According to DFT-PBEsol, O substituting for N in BC2N in P2221 (under -0.8% of biaxial strain in the (010) plane, 1 in 8) (remark: doubtful) has a net spin moment of the cell of 0.412 μB and a largest spin moment on one atom of 0.063 μB.
At the PBE+D3(BJ) level, a neutral S vacancy in ZrSSe in P3m1 (27-atom cell) (remark: doubtful) shows a net spin moment of the cell of 0.269 μB and a largest spin moment on one atom of 0.024 μB.
According to DFT-PBEsol, the N_O defect (site 2 of 4) in ZrSi3O8 in No. 5 (substitution level 1/16) has a net spin moment of the cell of 1 μB and a largest spin moment on one atom of 0.504 μB.
At the r2SCAN+rVV10 level, the C_N defect (site 4 of 4) in InGa3N4 in No. 7 (12.5% C doping) (remark: doubtful: the moment doesn't fit the electron count, so bands are partly filled on this k-mesh) shows a net spin moment of the cell of 0.839 μB and a largest spin moment on one atom of 0.215 μB.
At the DFT-PBE level, F substituting for O (6-fold site) in hexagonal La2O3 in P-3m1 (under +1% of biaxial strain in the (0001) plane, 1 in 18) (remark: doubtful) shows a net spin moment of the cell of 0.378 μB and a largest spin moment on one atom of 0.021 μB.
At the DFT-PBE level, a neutral H interstitial in MnNiTi2O6 in R3 (40-atom cell) shows a net spin moment of the cell of 13 μB and a largest spin moment on one atom of 3.778 μB.
According to hybrid DFT (HSE06), the Te_As defect in a sheet of arsenic (substitution level 1/32) (remark: doubtful) has a net spin moment of the cell of 1 μB.
At the DFT (r2SCAN) level, a neutral Ga vacancy (next to 1 S and 3 Te) in Ga2Te2S in Cc (40-atom cell) (remark: doubtful) shows a net spin moment of the cell of 0.998 μB.
At the DFT-PBE level, the Fe_Ga defect in zinc-blende gallium(III) arsenide in No. 216 (substitution level 1/27) (remark: doubtful: the moment doesn't fit the electron count, so bands are partly filled on this k-mesh) shows a net spin moment of the cell of 4.25 μB and a largest spin moment on one atom of 3.064 μB.
At the DFT-PBEsol level, the Sn_Sb defect in K2Sb2Al2O7 in No. 164 (substitution level 1/4) shows a net spin moment of the cell of 1 μB and a largest spin moment on one atom of 0.280 μB.
According to r2SCAN+rVV10, the neutral Vac_In defect in monoclinic indium tantalate (supercell of 24 atoms) has a net spin moment of the cell of 3 μB and a largest spin moment on one atom of 0.642 μB.
According to DFT-PBE, the neutral Cu_i defect in GaBP2 in No. 160 (+1% biaxial strain in the (0001) plane (cubic {111}), 28-atom supercell) (remark: doubtful: the moment doesn't fit the electron count, so bands are partly filled on this k-mesh) has a net spin moment of the cell of 0.556 μB and a largest spin moment on one atom of 0.038 μB.
At the LAK level, a neutral Al vacancy (site 2 of 2) in rhombohedral Al4C3 in R-3m (28-atom cell) (remark: doubtful) shows a net spin moment of the cell of 0.366 μB and a largest spin moment on one atom of 0.196 μB.
According to DFT-PBE, the Br_S defect in wurtzite cadmium sulphide in No. 186 (25% Br doping) (remark: doubtful) has a net spin moment of the cell of 0.201 μB and a largest spin moment on one atom of 0.054 μB.
At the DFT-PBE level, the S_Br defect in Cs2ClBr in No. 166 (substitution level 1/7) shows a net spin moment of the cell of 1 μB.
According to DFT-PBEsol, the neutral Vac_In defect in lithium indium selenide in No. 33 (supercell of 32 atoms) has a net spin moment of the cell of 0.999 μB and a largest spin moment on one atom of 0.250 μB.
According to DFT (LDA), the neutral Mo_Se defect (site 1 of 4) in W3MoSe8 in No. 25 (supercell of 24 atoms) has a net spin moment of the cell of 2 μB and a largest spin moment on one atom of 1.304 μB.
According to hybrid DFT (HSE06), the neutral H_i defect in rutile titania (supercell of 24 atoms) (remark: doubtful) has a net spin moment of the cell of 0.500 μB and a largest spin moment on one atom of 0.101 μB.
At the DFT-PBEsol level, the In_Si defect (site 2 of 3) in Ge3Si3N8 in No. 6 (substitution level 1/6) (remark: doubtful) shows a net spin moment of the cell of 0.399 μB and a largest spin moment on one atom of 0.147 μB.
According to DFT (r2SCAN), the Mn_Co defect (site 4 of 8) in TaNb2Co8Ni in No. 25 (12.5% Mn doping) (remark: doubtful) has a net spin moment of the cell of 6.57 μB.
At the DFT-PBE level, the Ba_Rb defect in RbLuSe2 in No. 166 (substitution level 1/7) (remark: doubtful) shows a net spin moment of the cell of 0.218 μB and a largest spin moment on one atom of 0.019 μB.
At the DFT (LDA) level, the In_Ge defect in MgGe2Br6 in No. 164 (substitution level 1/8) (remark: doubtful: the moment doesn't fit the electron count, so bands are partly filled on this k-mesh) shows a net spin moment of the cell of 0.527 μB and a largest spin moment on one atom of 0.126 μB.
According to DFT-PBE, the neutral Se_Pb defect (next to 2 S and 4 Se) in Pb2SSe in No. 123 (supercell of 32 atoms) (remark: doubtful: the moment doesn't fit the electron count, so bands are partly filled on this k-mesh) has a net spin moment of the cell of 0.667 μB and a largest spin moment on one atom of 0.288 μB.
According to DFT-PBEsol, the neutral Vac_O defect (5-fold site) in orthorhombic barium plumbate (supercell of 30 atoms) (remark: doubtful) has a net spin moment of the cell of 0.243 μB and a largest spin moment on one atom of 0.016 μB.
According to DFT-PBEsol, the Ag_Zn defect in MgZnO2 in No. 156 (doped at 1 in 9, biaxially strained by +3% in the (0001) plane) has a net spin moment of the cell of 0.999 μB and a largest spin moment on one atom of 0.358 μB.
According to rVV10, a neutral Ge vacancy in GeSe in Pnma (under +2% of biaxial strain in the (100) plane, 32-atom cell) (remark: doubtful) has a net spin moment of the cell of 0.342 μB and a largest spin moment on one atom of 0.033 μB.
At the DFT-PBE level, the Cu_Zn defect (site 4 of 5) in MgZn5S6 in No. 8 (substitution level 1/15) shows a net spin moment of the cell of 0.999 μB and a largest spin moment on one atom of 0.327 μB.
According to SCAN, the neutral B_P defect in AlBNP in No. 156 (-1% biaxial strain in the (0001) plane of the ordered structure, 36-atom supercell) (remark: doubtful) has a net spin moment of the cell of 0.222 μB and a largest spin moment on one atom of 0.016 μB.
According to DFT-PBEsol, the Al_Si defect (site 3 of 4) in silicon dioxide in No. 5 (25% Al doping) has a net spin moment of the cell of 1 μB and a largest spin moment on one atom of 0.289 μB.
According to DFT-PBE, the P_O defect in calcite-type aluminum orthoborate (4.17% P doping) has a net spin moment of the cell of 1 μB and a largest spin moment on one atom of 0.359 μB.
At the DFT-PBE level, the neutral Vac_Al defect in CdInAlO4 in No. 160 (supercell of 28 atoms) shows a net spin moment of the cell of 3 μB and a largest spin moment on one atom of 0.319 μB.
According to DFT-PBE, the neutral Vac_Zn defect (site 1 of 4) in Mg3Zn4S6Se in No. 1 (supercell of 28 atoms) (remark: doubtful: the moment doesn't fit the electron count, so bands are partly filled on this k-mesh) has a net spin moment of the cell of 0.847 μB and a largest spin moment on one atom of 0.324 μB.